We ran TM on NaSc₂BiO₆ [R3, #146] and found that its mean electron effective mass is 0.63 electron masses.

When CuSi₂P₃ [Imm2, #44] (under 12 GPa pressure) is calculated with DFT (PBEsol) (remark: without LO-TO splitting), the highest zone-center phonon frequency is 581 cm⁻¹.

We ran PET-MAD-S 1.6 (machine-learned potential) on LiVOsGe [F-43m] and found that its bulk modulus is 176 GPa.

We ran PBEsol+D3(BJ)+SOC on NiAs-type BaO [P63/mmc] (+1.2% uniaxial strain along [1-100]) and found that its volume is 19 Å³ per atom.

When Ge3S5Te [P31m] is calculated with rVV10 (remark: doubtful: the gap is so narrow that the bands may be crossed or inverted), the computed band gap is 0.0 eV.

We ran PET-OMat-S (machine-learned potential) on WPt8 [I4/mmm] (remark: without LO-TO splitting) and found that its highest zone-center phonon frequency is 173 cm⁻¹.

When TiTaMnIr [F-43m, #216] is calculated with DFT (PBEsol), the volume is 14 Å³ per atom.

When Y₂Pt₆B [Fm-3m, #225] is calculated with r2SCAN meta-GGA, the volume is 16 Å³ per atom.